crystal, case, functional, remark, "transition-state destabilization relative to the clean surface, both energies referenced to the gas (positive = less stable) [eV]"
bond scission step SiH₂I₂* → SiHI₂* + H* on the Co/Si-terminated (100) facet of CoSi at an initial coverage of 5.1 I* per nm², 1.17 nm² cell, optB88-vdW//rev-vdW-DF2, "the same calculation in rev-vdW-DF2 missed its lab check on clean surfaces' barriers; the layer rearranges into a higher form than its reference, and a lower one may exist; the search may have missed a lower arrangement of the layer; it binds differently on the clean surface; the clean surface's value is doubtful", 1.93